We ran r2SCAN on Gd4AsSe3 in R-3m and found that its bulk modulus K is 79 GPa.
When nadorite (PbSbO2Cl) is calculated with AMSET without the carriers' screening of phonons (r2SCAN's bands fitted to HSE06's, with spin-orbit coupling), the fraction of hole scattering due to polar phonons in the pure crystal at 600 K is 99 %, the AMSET p-type PF_best/PF_worst at 600 K and the optimal doping for the best axis is 3.0, the AMSET best-axis power factor S²σ at optimal hole doping at 600 K is 3.8 μW/(cm K²), the σ (p = 10¹⁹ cm⁻³, 600 K, AMSET) is 3 S/cm and the AMSET-calculated mobility at 600 K for a hole concentration of 10¹⁹ cm⁻³ is 2 cm² V⁻¹ s⁻¹.
When V2GaO4 in I41/amd is calculated with r2SCAN+U, the V/N is 10.5 Å³ per atom.
We ran r2SCAN on Al3Pd2Y5 in Cmcm and found that its V/N is 24.2 Å³ per atom.
When CrN2 in P63/mmc is calculated with HSE06, on the structure from r2SCAN, the high-frequency dielectric constant (HSE06) is 25.00.
We ran r2SCAN on Mg2Si2As3P in C2 and found that its r2SCAN electronic dielectric constant is 8.46.
We ran r2SCAN+rVV10 on the Zr4N (110) surface in Cmce and found that its work function Φ is 3.49 eV.
We ran r2SCAN, with independent particles on Ni2SrBaO6 in P-6m2 (gap: own) and found that its thickness needed to block 193 nm light to OD 3 is 112 nm, its refractive index n of the film at 193 nm is 1.55 and its Im(ñ) of the film at 193 nm is 0.96.
We ran r2SCAN on MgAg2GeS4 in P-42m and found that its formation energy from the elements is -0.62 eV atom⁻¹.
We ran isotropic Eliashberg theory in r2SCAN on Rh6La2B in Fm-3m and found that its T_c from the isotropic Eliashberg equations using r2SCAN with any SOC correction applied is 0.2 K.
We ran Boltzmann equation in r2SCAN on ordered Mg0.75Zn0.25Se in P-43m and found that its coherence fraction κ_C/(κ_P + κ_C) at 300 K from r2SCAN BTE calculations is 1.00 %, its κ_L,max/κ_L,min at 300 K (r2SCAN, BTE) is 1.00, its smallest eigenvalue of the κ_L tensor at 300 K (r2SCAN-BTE) is 16.26 W/mK, its r2SCAN BTE mode-averaged phonon linewidth normalized by frequency at 300 K is 0.74 % and its r2SCAN direction-averaged lattice thermal conductivity κ_L at 300 K is 16.3 W/mK.
When Nb3Te4 in P63/m is calculated with LDA, the shear modulus of elasticity is 45 GPa and the Young's modulus is 112 GPa.
When MoGeSi in I4mm is calculated with r2SCAN, the theoretical E_gap is 0.00 eV.
When Ir2La4I3 in P-3m1 is calculated with isotropic Eliashberg theory in r2SCAN, the superconducting critical temperature T_c (isotropic Migdal–Eliashberg, r2SCAN) is 1.0 K.
We ran vdW-DF-cx on Y3S4 in R3m and found that its D_calc is 3.98 g/cc, its formation energy ΔE_cp relative to the most competing phases is 153 meV per atom and its electronic density of states at the Fermi level N(E_F) is 0.23 per eV per atom.
When Sr3Cu4Ge4 in Immm is calculated with r2SCAN, the formation energy from the elements is -0.44 eV atom⁻¹.